Simulation summary

r²SCAN predicts that P at an interstitial site in titanium monosilicide (Pnma, No. 62) (other low-energy P position, 4 Ti + 2 Si coordination, distance to nearest ideal Ti site 1.85 Å) has a closest P-Ti contact of 2.21 Å and a closest P-Si contact of 2.21 Å.